{"compound": "tetragonal Ru3Pt2Ni", "space_group": "P4/mmm", "method": "GGA-PBEsol", "lowest optical phonon at the zone centre (negative if imaginary) [cm⁻¹]": 89.16}
{"compound": "monoclinic FePtNi10", "space_group": "C2/m", "method": "GGA-PBEsol", "lowest optical phonon at the zone centre (negative if imaginary) [cm⁻¹]": 115.2}
{"compound": "orthorhombic Si4GeSn3", "space_group": "Pmm2", "system": "+1.6% biaxial strain parallel to (010)", "method": "HSE", "lowest optical phonon at the zone centre (negative if imaginary) [cm⁻¹]": 71.12}
{"compound": "Ag3InSb2", "space_group": "I4/mmm", "method": "PET-OMat-S (machine-learned potential)", "lowest optical phonon at the zone centre (negative if imaginary) [cm⁻¹]": -43.30}
{"compound": "rhombohedral LaCoH6", "space_group": "R-3m", "system": "-0.5% biaxial strain parallel to (0001)", "method": "r²SCAN", "lowest optical phonon at the zone centre (negative if imaginary) [cm⁻¹]": 101.0, "mean electronic relative permittivity": 6.506, "long-wavelength refractive index (mean over directions)": 2.551, "birefringence (extraordinary less ordinary index)": 0.053}
{"compound": "hexagonal NiCu2Sn2", "space_group": "P-6m2", "system": "+1.2% [1-100]/[0001] shear strain", "method": "GGA-PBEsol", "lowest optical phonon at the zone centre (negative if imaginary) [cm⁻¹]": 87.68}
{"compound": "Hg2SnSiAs4", "space_group": "I-4", "method": "LDA", "lowest optical phonon at the zone centre (negative if imaginary) [cm⁻¹]": 26.07}
{"compound": "monoclinic Hf2TiS5Se", "space_group": "Cm", "system": "+4.5% [100] uniaxial strain", "method": "rVV10", "lowest optical phonon at the zone centre (negative if imaginary) [cm⁻¹]": -98.45}
{"compound": "rhombohedral GaB3N3P", "space_group": "R3m", "method": "HSE", "lowest optical phonon at the zone centre (negative if imaginary) [cm⁻¹]": 141.2}
{"compound": "orthorhombic MnPt5", "space_group": "Cmmm", "method": "HISS", "lowest optical phonon at the zone centre (negative if imaginary) [cm⁻¹]": 101.2}
{"compound": "rhombohedral In3Al2As3Bi2", "space_group": "R3m", "method": "PET-OMat-S+D3(BJ) (machine-learned potential)", "lowest optical phonon at the zone centre (negative if imaginary) [cm⁻¹]": 21.18}
{"compound": "monoclinic Hf4InGa", "space_group": "C2/m", "method": "GGA-PBEsol", "lowest optical phonon at the zone centre (negative if imaginary) [cm⁻¹]": 51.52}